compound	system	functional	remark	result
a-C:H with 36 at.% H (modeled as C96H54)	reaction C-C + HBr → C-Br + H-C of one molecule with one C-C bond, single bond picked as typical, 1.57 Å, attacked C with 1 H and 3 C, leaving C with 4 C, bond angles to it 98°, 104° and 121°	PBE0-D3(BJ) on r2SCAN+rVV10 geometries	the glass is a bond-switching model	calculated Γ-point band gap of the cell before the molecule is introduced 3.67 eV; calculated reactant-state energy gap of the cell at the Gamma point (molecule alongside) 3.57 eV
amorphous La2Hf2O7 network	reaction La-O + HCl → La-Cl + H-O of one molecule with one La-O bond, at a representative 2.55 Å La–O bond, with the attacked La coordinated by 8 O, and the leaving O by 1 Hf and 3 La at 101°, 111° and 115° to that bond	PBE0-D3(BJ) on r2SCAN+rVV10 geometries	a learned potential made the glass	calculated Γ-point band gap of the cell before the molecule is introduced 5.87 eV
amorphous GeS2 network	reaction Ge-S + NH3 → Ge-NH2 + H-S of one molecule with one Ge-S bond, one representative site, d(Ge–S) = 2.23 Å, ∠Ge–S–Ge = 109°, attacked Ge bound to 4 S, leaving S to 2 Ge	PBE0-D3(BJ) on r2SCAN+rVV10 geometries	a learned potential made the glass	calculated Γ-point band gap of the cell before the molecule is introduced 2.79 eV; calculated reactant-state energy gap of the cell at the Gamma point (molecule alongside) 2.85 eV; calculated cell bandgap at the Γ point after the reaction 3.05 eV
amorphous organosilicate dielectric (SiCOH) containing one -CH3 group per silicon atom (simulated as Si22C22O33H66)	reaction Si-CH3 + HBr → Si-Br + CH4 of one molecule with one Si-CH3 bond, for one 1.85 Å Si–C bond selected for low product energy, attacked Si coordinated by 2 O and 2 C, leaving C by 3 H and 1 Si, at 111°, 111° and 112° to the breaking bond	PBE0-D3(BJ) on r2SCAN+rVV10 geometries	the glass is a bond-switching model	calculated Γ-point band gap of the cell before the molecule is introduced 7.66 eV; calculated reactant-state energy gap of the cell at the Gamma point (molecule alongside) 7.67 eV; calculated zone-centre energy gap of the cell at the reaction's saddle point 5.70 eV; calculated cell bandgap at the Γ point after the reaction 7.70 eV
amorphous As2Se3 network	reaction Se-Se + HF → Se-F + H-Se of one molecule with one Se-Se bond, one 2.35 Å Se–Se bond picked for a low transition state, attacked Se bonded to 1 Se and 1 As, leaving Se bonded to 1 Se and 1 As at 92° to the bond	PBE0-D3(BJ) on r2SCAN+rVV10 geometries	a learned potential made the glass; the attacked bond doesn't fully break	calculated cell bandgap at the Γ point after the reaction 2.58 eV
amorphous La2Si2O7 network	reaction La-O + NH3 → La-NH2 + H-O of one molecule with one La-O bond, at a representative 2.64 Å La–O bond, with the attacked La coordinated by 8 O, and the leaving O by 1 Si and 3 La at 94°, 98° and 113° to that bond	PBE0-D3(BJ) on r2SCAN+rVV10 geometries	a learned potential made the glass; the attacked bond doesn't fully break; a higher saddle may lie on the way	calculated zone-centre energy gap of the cell at the reaction's saddle point 6.29 eV
a-Si:H (10% H, H12Si108 cell)	reaction Si-H + H2S → Si-SH + H2 of one molecule with one Si-H bond, representative 1.5 Å Si–H bond, attacked Si with 1 H + 3 Si neighbours, leaving H with 1 Si	r2SCAN+rVV10	a learned potential made the glass	calculated Γ-point band gap of the cell before the molecule is introduced 1.17 eV; calculated reactant-state energy gap of the cell at the Gamma point (molecule alongside) 1.10 eV; calculated zone-centre energy gap of the cell at the reaction's saddle point 1.13 eV; calculated cell bandgap at the Γ point after the reaction 1.15 eV
amorphous AlN network	reaction Al-N + CH3OH → Al-OCH3 + H-N of one molecule with one Al-N bond, one representative bond of length 1.89 Å between the attacked Al (bound to 4 N) and the departing N (bound to 4 Al, at 100°, 121° and 122° to the bond)	PBE0-D3(BJ) on r2SCAN+rVV10 geometries	a learned potential made the glass	calculated Γ-point band gap of the cell before the molecule is introduced 4.14 eV
amorphous SnO2 network	reaction Sn-O + H2 → Sn-H + H-O of one molecule with one Sn-O bond, one bond chosen for a low-lying TS, d(Sn–O) = 2.05 Å, ∠Sn–O–Sn = 102° and 131° from this bond, 5 O on the attacked Sn, 3 Sn on the leaving O	PBE0-D3(BJ) on r2SCAN+rVV10 geometries	a learned potential made the glass	calculated Γ-point band gap of the cell before the molecule is introduced 3.08 eV; calculated reactant-state energy gap of the cell at the Gamma point (molecule alongside) 3.27 eV
amorphous SiBCN with 8% H (modelled as Si28B24N54C8H10)	reaction Si-N + HBr → Si-Br + H-N of one molecule with one Si-N bond, at one 1.76 Å bond picked for a low transition state, with the attacked Si bonded to 4 N, and the leaving N to 1 H and 2 Si at angles of 123° and 123° to the bond	PBE0-D3(BJ) on r2SCAN+rVV10 geometries	the glass is a bond-switching model; this glass's gap and easiest reactions may be those of defects; the molecule splits at another bond first; the attacked bond doesn't fully break	calculated cell bandgap at the Γ point after the reaction 4.31 eV
borophosphosilicate glass with three B and two P to 14 Si (modelled as Si28B6P4O75)	reaction P-O + CH3OH → P-OCH3 + H-O of one molecule with one P-O bond, at one 1.57 Å bond picked as typical, with the attacked P bonded to 4 O, and the leaving O to 1 P and 1 Si at an angle of 163° to the bond	PBE0-D3(BJ) on r2SCAN+rVV10 geometries	the glass is a bond-switching model; the highest of 2 saddles; the H passes by way of another atom; a higher saddle may lie on the way	calculated zone-centre energy gap of the cell at the reaction's saddle point 6.95 eV
amorphous Ta3N5 network	reaction Ta-N + CH3OH → Ta-OCH3 + H-N of one molecule with one Ta-N bond, one representative bond of length 2.09 Å between the attacked Ta (bound to 5 N) and the departing N (bound to 4 Ta, at 97°, 99° and 148° to the bond)	PBE0-D3(BJ) on r2SCAN+rVV10 geometries	a learned potential made the glass	calculated Γ-point band gap of the cell before the molecule is introduced 3.05 eV
amorphous Ga2O3 network	reaction Ga-O + HCl → Ga-Cl + H-O of one molecule with one Ga-O bond, one representative bond, d(Ga–O) = 2.01 Å, forming ∠Ga–O–Ga = 107° and 131°, attacked Ga bound to 6 O, leaving O to 3 Ga	PBE0-D3(BJ) on r2SCAN+rVV10 geometries	a learned potential made the glass; the molecule falls apart with no barrier	calculated cell bandgap at the Γ point after the reaction 4.54 eV
hydrogenated silicon-rich silicon nitride (SRN, a-SiN:H, H atomic fraction 13%) represented by Si52N56H16	reaction Si-H + NH3 → Si-NH2 + H2 of one molecule with one Si-H bond, local environment of one 1.49 Å bond selected for an energetically low transition state: target Si linked to 2 H and 2 N, outgoing H to 1 Si	PBE0-D3(BJ) on r2SCAN+rVV10 geometries	the glass is a bond-switching model	calculated Γ-point band gap of the cell before the molecule is introduced 3.99 eV; calculated reactant-state energy gap of the cell at the Gamma point (molecule alongside) 3.96 eV; calculated zone-centre energy gap of the cell at the reaction's saddle point 4.02 eV; calculated cell bandgap at the Γ point after the reaction 3.98 eV